HSE06 gives the (111) facet of VMg2N3 [No. 15] (top layer N, then Mg2VN2, from the bulk band edges) a valence band maximum below the vacuum level of 4.17 eV. r²SCAN gives the (110) facet of CrB-type yttrium monosilicide [No. 63] (top layer Y, then Si) a work function φ of 2.45 eV. r2SCAN with HSE06 band edges gives Sb vacancy in Ga8SbAs7 [F-43m] (in the growth that favours it most) a defect formation energy at the valence band maximum (q = +3) of 2.21 eV, a defect formation energy at the valence band maximum (q = +2) of 2.15 eV, a defect formation energy at the valence band maximum (q = +1) of 1.85 eV and a defect formation energy at the valence band maximum (q = 0) of 2.75 eV. r2SCAN+rVV10 gives the (2-1-15) surface of InSiS3 [P-31m] (ending in 3 S (out of In2S6) over Si, In2S3 (out of In2S6) and Si, from the bulk band edges) an EA of 4.71 eV.